First-principles data

## Ru(0001) with one hcp-bound O atom per four top-layer Ru atoms (2×2 periodicity), surface Ru atom (bonded to 9 Ru, and to N of the adsorbate; 1.1 Å below the adsorbate-free surface's top heavy atom; one of 2 alike) beside intact adsorbed Mo(NtBu)2(NMe2)2, coverage 0.57 per nm²
r2SCAN+rVV10 results
shortest bond length Ru-Ru: 2.62 Å
longest bond length Ru-Ru: 2.77 Å
bond length Ru-N (to the adsorbate): 2.23 Å

## gaseous Fe(C2H4)(CO)3, name: tricarbonyl(ethylene)iron
G0W0@ωB97X-D3(BJ)//ωB97X-D3(BJ) results
remark: not checked against measurements; a ground state's spin is unsure
binding energy of occupied level 13 (counted from the highest, with levels of like energy grouped): 14.7 eV
binding energy of occupied level 14 (counted from the highest, with levels of like energy grouped): 15.1 eV
binding energy of occupied level 15 (counted from the highest, with levels of like energy grouped): 15.1 eV
binding energy of occupied level 16 (counted from the highest, with levels of like energy grouped): 15.5 eV
binding energy of occupied level 17 (counted from the highest, with levels of like energy grouped): 15.5 eV
binding energy of occupied level 18 (counted from the highest, with levels of like energy grouped): 15.8 eV

## Mo(110) (clean), band of the up-and-down vibration of H bonded to three Mo (mixed with the in-plane vibration of H bonded to three Mo; one mode per cell) at the reacting site after the step AlHMe2 → AlMe2* + H*, 1.1 nm² cell
rev-vdW-DF2 results
remark: such values missed their lab check in r2SCAN+rVV10; the product may have lower forms
harmonic wavenumber: 1219 cm-1

## amorphous gallium-zinc oxide (1:1 Ga:Zn), Zn atom (bonded to 5 O; 3.70 Å from the defect) at an O vacancy with one H 2.2 Å away (charge -1; as H on metal; the missing O was bonded to 1 Ga and 3 Zn; the metals nearest to the vacant site are Ga at 1.5 Å, Zn at 1.7 Å, Zn at 1.8 Å, Zn at 2.0 Å and Ga at 3.3 Å)
DFT (r2SCAN) results
remark: not checked against measurements; a learned potential made the glass; metals trap two of the electrons; without the cell's charged background, about 0.2 eV higher per unit of positive charge; with the core hole its sign may differ
initial-state Zn 1s binding-energy shift (relative to its element's mean in the defect-free film): 0.25 eV
initial-state Zn 1s binding-energy shift (relative to the same atom without the defect): 0.04 eV

## the intermediate in the aqueous cleavage of the Si-H bond of Si-H at a corner of a ten-atom cage cut from silicon and capped with H, as on a (111) face (a cluster model of silicon) by water (helped by H3PO4), 3 further explicit waters, etchant at 1 mol/L, associative path; at this point: adduct
ωB97M-V/SMD//B3LYP-D4 results
Si-H Wiberg bond order (bond to the leaving group): 0.60
intrinsic atomic orbital charge on the central Si: 0.48 e
intrinsic atomic orbital charge on the leaving H: -0.29 e
Si-O Wiberg bond order (new bond): 0.54

## TaB2 (space group P6/mmm), Fe migration by the vacancy mechanism, on Ta's site, paired with a vacancy of Ta
optB86b-vdW on r2SCAN geometries results
remark: not checked against measurements
solute-vacancy binding energy (positive if they attract): -0.09 eV

## the reaction Hf(NH)Br3* → Hf(HBr)NBr2* on Hf/N-terminated HfN(100)
harmonic transition-state theory on RPBE//rev-vdW-DF2 results
log10 of the forward rate constant in s⁻¹ (200 °C): -17.9
log10 of the forward rate constant in s⁻¹ (300 °C): -12.4
log10 of the forward rate constant in s⁻¹ (400 °C): -8.4
log10 of the backward rate constant in s⁻¹ (300 °C): 13.1

## WSe₂ monolayer, one impact of a neutral 25 eV Kr atom, incident along the normal, on a line that passes 0.51 Å from Se at the top and 1.48 Å from W 1.7 Å below the top, slab at 0 K, depths below the host's highest atom, negative above it
r2SCAN molecular dynamics results
remark: one trajectory, not a mean
gain in potential energy (at 478.8 fs): 13.98 eV

## gaseous RhCp(C2H4), name: (cyclopentadienyl)(ethylene)rhodium
binary-encounter-Bethe (BEB) theory on G0W0 levels//ωB97X-D3(BJ) results
remark: not checked against measurements
peak total electron-impact ionization cross section: 26.1 Å²
electron energy at the peak of the ionization cross section: 70 eV

## the reaction CH3CH2OH* → CH2CH2OH* + H* on Rh(111) precovered with 1.9 (Cp) per nm², 1.57 nm² cell
rev-vdW-DF2 results
remark: this method missed its lab check on clean surfaces' barriers
activation barrier from the adsorbed reactant: 0.72 eV
reverse activation barrier from the separately adsorbed products: 0.72 eV

## Si₀.₅Ge₀.₅(100)(2×1) with two H per dimer (one on each atom), etch step (*Ge)2(*SiH)Ge• + NF3(g) → (*Ge)2(*SiH)GeF + NF2(g) (the dangling bond taking F from NF3), 1.22 nm² cell
transition-state theory on HSE06-D3(BJ)//r2SCAN+rVV10 with a ωB97M-V cluster correction results
remark: r2SCAN+rVV10 missed its lab check on barriers; one random arrangement of the alloy; semilocal DFT tends to lower or remove radicals' barriers
log10 of the rate of crossing the barrier in s⁻¹ (from the gas at 1 Torr, per free site, 25 °C): -2.4
log10 of the rate of crossing the barrier in s⁻¹ (from the gas at 1 Torr, per free site, 250 °C): 0.0
log10 of the rate of crossing the barrier in s⁻¹ (from the gas at 1 Torr, per free site, 600 °C): 1.6
log10 of the rate constant of crossing the barrier in s⁻¹ (from the adsorbed state, 25 °C): 6.1

## saddle point for the gas-phase SiH₂I₂ + CH₃CH(CH₃)OH → SiHI₂OCH(CH₃)₂ + H₂ protonolysis reaction, singlet path
ωB97X-D3(BJ) results
Si-H distance (breaking bond): 1.72 Å
Si-H Mayer bond order (breaking bond): 0.57
H-O distance (breaking bond): 1.14 Å
H-O Mayer bond order (breaking bond): 0.47
Si-O distance (forming bond): 1.77 Å
Si-O Mayer bond order (forming bond): 0.80

## amorphous Ga-Zn oxide (Ga:Zn = 2:1), O atom (bonded to 3 Ga and 1 Zn; 2.63 Å from the defect) at an O vacancy holding one H (charge +1; as H on metal; the missing O was bonded to 3 Ga; nearest metals Ga at 1.7 Å, Ga at 2.1 Å, Ga at 3.0 Å, Ga at 3.0 Å and Zn at 3.1 Å)
HSE06 on r2SCAN geometries results
remark: such values missed their lab check; a learned potential made the glass
quadrupole coupling C_Q of ¹⁷O: -2.79 MHz

## 2H-MoS2 (P63/mmc) with C on 2.08% of the S sites (7.7×10²⁰ cm⁻³), bulk layered crystal, periodic array of neutral dopants, at the undoped r2SCAN+rVV10 lattice, no spin-orbit coupling
r2SCAN on r2SCAN+rVV10 geometries results
remark: not checked against measurements
band velocity relative to the undoped band's (corrected for the array's band folding, valence band, at the level that one hole per dopant would reach): 0.76
spectral weight kept by the unfolded band (valence band, at the level that one hole per dopant would reach): 81 %
share of the band on C (valence band, at the level that one hole per dopant would reach): 1.9 %
share of the band on the replaced atom before doping (valence band, at the level that one hole per dopant would reach): 0.7 %

## In₂O₃ in the amorphous state, O atom (bonded to 4 In; 3.90 Å from the defect) at interstitial H (charge -1; as a hydroxyl; nearest metals In at 2.5 Å, In at 2.6 Å, In at 2.7 Å, In at 2.8 Å and In at 2.9 Å)
DFT (r2SCAN) results
remark: such values missed their lab check; a learned potential made the glass; it may ionize in a larger cell; metals trap two of the electrons, and in HSE06 such forms are almost never as stable as charge +1; includes a lasting rearrangement of the glass
quadrupole coupling C_Q of ¹⁷O: 2.80 MHz
field-gradient asymmetry η: 0.33

## aminated m-HfO₂(001) surface with bridging NH₂ and bridging OH coverages of 3.8 and 3.8 nm⁻², respectively, surface Hf atom (bonded to 5 O and N, and to O of the adsorbate; 1.1 Å below the adsorbate-free surface's top heavy atom) beside intact adsorbed hexafluoroacetylacetone (enol), coverage 0.95 per nm²
r2SCAN+rVV10 results
remark: the surface is metastable, as it has a lower form; at best metastable, as a reacted form is lower; a bond of the surface opens
shortest bond length Hf-O: 2.00 Å
longest bond length Hf-O: 2.30 Å
bond length Hf-N: 2.44 Å
bond length Hf-O (to the adsorbate): 2.16 Å

## the gas-phase reaction HfCl4 + B(OH)(OSiH3)2 → Hf(OB(OSiH3)2)Cl3 + HCl, second reactant: a molecular model of boron's hydroxyl; surface modeled: silica
ωB97M-V//ωB97X-D3(BJ) results
remark: not checked against measurements; the new group bends back onto the metal, which a surface may not allow
reaction enthalpy at 298 K: -4.3 kJ/mol
Gibbs energy of reaction at 100 °C and 1 bar: 3.7 kJ/mol
Gibbs energy of reaction at 200 °C and 1 bar: 6.7 kJ/mol
Gibbs energy of reaction at 300 °C and 1 bar: 9.7 kJ/mol
Gibbs energy of reaction at 400 °C and 1 bar: 12.7 kJ/mol

## an extra Br atom in amorphous Ti42Si8N50, mean over cells
DFT (r2SCAN) results
remark: not checked against measurements; an unconverged hop may be higher; leaves out a cell with no converged saddle; a learned potential made the glass
zero-point correction to the activation energy of permeation (from Br2 gas): 0.02 eV

## Si dangling bond bonded to two Si atoms and one Ge atom near the interface of a HfO₂/SiO₂ gate stack on strained Si₀.₇₅Ge₀.₂₅(001), Si₀.₇₅Ge₀.₂₅ at the in-plane lattice constant of Si, 0.4 Å into the Si0.75Ge0.25 from interface 1, the upper (001) face of Si0.75Ge0.25 against SiO2, total charge -1, reaction: Si-H → H in one of that atom's back bonds
r2SCAN + harmonic transition-state theory results
remark: one path at one site in one model; the bonds that change differ from those named; only H's modes are counted; no tunnelling; the same calculation in HSE06 missed its lab check
kinetic isotope effect on the reverse rate, hydrogen over deuterium (at 125 °C): 1.4
kinetic isotope effect on the reverse rate, hydrogen over deuterium (at 400 °C): 1.4

## surface reaction SiFCH₃_ads → CH₃_ads + SiF_ads on Mo₅Si₃(110), Si termination
RPBE//rev-vdW-DF2 results
activation barrier from the adsorbed reactant: 1.63 eV

## monoclinic (P21/c) HfO2 with Sc on 6.25% of the cation sites and Mo on 3.12% of the cation sites, stress-free, one quasi-random Hf29Sc2MoO64 cell
DFT (r2SCAN) results
remark: not checked against measurements
shortest edge of the pseudocubic cell: 5.106 Å
middle edge of the pseudocubic cell: 5.173 Å
longest edge of the pseudocubic cell: 5.292 Å

## gaseous Si(iPr)3, name: triisopropylsilicon
G0W0@ωB97X-D3(BJ)//ωB97X-D3(BJ) results
remark: not checked against measurements
binding energy of occupied level 13 (counted from the highest, with levels of like energy grouped): 16.2 eV
binding energy of occupied level 14 (counted from the highest, with levels of like energy grouped): 19.0 eV
binding energy of occupied level 15 (counted from the highest, with levels of like energy grouped): 19.6 eV
binding energy of occupied level 16 (counted from the highest, with levels of like energy grouped): 22.2 eV
binding energy of occupied level 17 (counted from the highest, with levels of like energy grouped): 24.6 eV

## Si(100) 2×1 with both atoms of every dimer bearing one Cl, etch step (*Si)2SiCl2 + Br(g) → (*Si)SiBrCl2 + *Si• (Br• breaking the Si-Si back bond; once the site has reacted with 1 Cl2), 1.18 nm² cell
transition-state theory on HSE06-D3(BJ)//r2SCAN+rVV10 with a ωB97M-V cluster correction results
remark: r2SCAN+rVV10 missed its lab check on barriers; includes the strain of a crowded layer; semilocal DFT tends to lower or remove radicals' barriers; the path was followed in a higher electronic state; without the halogen atom's spin-orbit coupling
log10 of the rate of crossing the barrier in s⁻¹ (from the gas at 1 Torr, per free site, 25 °C): 2.7
log10 of the rate of crossing the barrier in s⁻¹ (from the gas at 1 Torr, per free site, 250 °C): 3.1
log10 of the rate of crossing the barrier in s⁻¹ (from the gas at 1 Torr, per free site, 600 °C): 3.4

## Ga₂O₃ in the amorphous state, Ga atom (bonded to 4 O; 3.27 Å from the defect) at an O vacancy (charge 0; the missing O was bonded to 3 Ga; nearest metals Ga at 1.4 Å, Ga at 1.5 Å, Ga at 2.3 Å, Ga at 3.3 Å and Ga at 3.3 Å)
DFT (r2SCAN) results
remark: not checked against measurements; a learned potential made the glass; with the core hole its sign may differ
initial-state Ga 1s binding-energy shift (relative to its element's mean in the defect-free film): 0.02 eV
initial-state Ga 1s binding-energy shift (relative to the same atom without the defect): -0.02 eV

## MgCl₂(101̄4) slab, reaction Mg(CNCH3)2* + 2 Cl* → Mg vacancy + MgCl2(CNCH3)2(g) at a top Mg atom (originally bonded to 5 Cl), 1.56 nm² cell
ωB97M-V//r2SCAN+rVV10 results
remark: not checked against measurements; a state may be metastable
desorption energy of the etch product: 2.95 eV

## gas-phase ion-pair formation e⁻ + MnCp(CO)2(OH2) → Mn(CO)2(OH2)⁺ + Cp⁻ + e⁻
PBE0-D3(BJ)//ωB97X-D3(BJ) results
remark: not checked against measurements
thermochemical threshold energy at 0 K: 7.45 eV

## Ir (space group Fm-3m), cleavage through a sheet of Rh on Ir sites in the (111) plane, 3.91 Rh per nm² or 1 per 4 primitive cells of the plane, neutral cell, cut between atomic planes 2.22 Å apart, with Rh in the crystal before cleaving
DFT (r2SCAN) results
remark: estimated from the stress that remains
expansion normal to the sheet: -0.02 Å

## reconstructed C54 TiSi₂(001) slab with 15.3 F per nm² adsorbed, removal of one surface atom as SiF4(g), 1.57 nm² cell
r2SCAN+rVV10 results
remark: not checked against measurements; a rebuilt layer, which a real surface needn't reach; an upper bound
removal energy (at the easiest site found, with any ligands taken from the surface): 0.66 eV

## zinc-blende ZnS, substitutional copper on the zinc site (Cu_{Zn}), net spin 1 μB at charge 0 and 0 μB at charge -1
r2SCAN + one-dimensional multiphonon theory with HSE06 coupling results
remark: from an extrapolated curve; other routes probably dominate; such values missed their lab check badly, and real capture can be far faster
direct multiphonon capture cross-section at 300 K (hole capture at charge -1): 5e-18 cm²

## sapphire (aluminum(III) oxide), carbon–zirconium complex (C_{Al}–Zr_{Al}), charge +1, spin 1/2, about C3 symmetry, nucleus: Al with 6 O at 1.77 to 2.21 Å, 3.0 Å from the atom with the most spin, mean of 3 alike
hybrid DFT (HSE06) results
remark: this charge is never the stable one; the isotropic part lacks core polarization
principal ²⁷Al hyperfine value (smallest in size): 5.01 MHz
principal ²⁷Al hyperfine value (middle in size): 5.35 MHz
principal ²⁷Al hyperfine value (largest in size): 8.54 MHz

## In-Ga-Zn oxide (amorphous, 3:2:1 metal atomic ratio), O atom (bonded to 1 In and 2 Ga; 2.74 Å from the defect) at interstitial H (charge -1; as a hydroxyl; nearest metals In at 2.6 Å, In at 2.6 Å, Ga at 2.7 Å, In at 2.7 Å and Ga at 3.0 Å)
HSE06 on r2SCAN geometries results
remark: such values missed their lab check; a learned potential made the glass; it may ionize in a larger cell; metals trap two of the electrons, and in HSE06 such forms are almost never as stable as charge +1
quadrupole coupling C_Q of ¹⁷O: 6.60 MHz

## reaction COH* → OH* + C* on Si-terminated HfSi(210) (axes b < c < a)
harmonic transition-state theory on RPBE//rev-vdW-DF2 results
remark: the surface itself rearranges
log10 of the backward rate constant in s⁻¹ (300 °C, per site at unit coverages): -2.0